| Crystal | Symmetry | Method | avg. altermagnetic splitting ΔE_avg [eV] | E(lowest non-altermagnetic order) − E(lowest altermagnetic order) [meV per magnetic atom] |
|---|---|---|---|---|
| rhombohedral Fe2Se3 (diiron triselenide) | R-3c | r²SCAN | 0.097 | 143.7 |